Computed values

When Bi2Ir2O7 (Fd-3m) (+1.5% biaxial strain in the (111) plane, other dimensions held) is calculated with r²SCAN, the density of states within about 0.4 eV of the Fermi energy is 0.349 states/eV per atom, the strain energy per atom is 7.473 meV per atom and the direction-averaged in-plane stress σip (positive for tension) is 6.540 GPa.